compound; symmetry; theory; Froehlich coupling parameter of the electron polaron; electron-polaron binding energy Eb [meV]; electron polaron mass [m0]; αh; hole polaron stabilization energy [meV]; h⁺ polaron eff. mass [m0]
La3AgO6; P2/m; r²SCAN; 3.41; 186; 4.2; 3.73; 205; 5.8